| compound | system | theory | remark | nearest-neighbor F-Ru distance (shortest) [angstrom] | nearest-neighbor F-F distance (shortest) [angstrom] | QTAIM (Bader) atomic charge of the F solute [e] | expansion normal to the boundary relative to the clean boundary [angstrom] |
|---|---|---|---|---|---|---|---|
| F at the (10-11)[1-210] symmetric tilt grain boundary in hcp Ru | substituting for Ru, 7.6 solute atoms per nm² | r²SCAN | the solute changed the boundary's structure | 2.16 | 2.70 | -0.70 | -0.10 |